Q: What does DFT (r2SCAN) give for NbMoAl6 [P4/mmm]?
A: The formation energy is -0.39 eV/atom.

Q: What does WC give for Hg3SnSe3Te [Amm2]?
A: The formation energy is -0.29 eV/atom.